Simulation summary

compound & space group & functional & shear modulus (Hill average) [GPa] & Young's modulus (Hill average) [GPa] & elastic constant C11 [GPa] & elastic constant C12 [GPa] & elastic constant C13 [GPa] & elastic constant C33 [GPa] \\
\hline
IrAl5 & P4/mmm, no. 123 & PET-OMat-S (machine-learned potential) & 35.39 & 94.67 & 191.3 & 62.60 & 56.22 & 148.3 \\